{"compound": "InGaTe2", "system": "2D sheet", "method": "PBE", "CBM depth below vacuum [eV]": 3.91}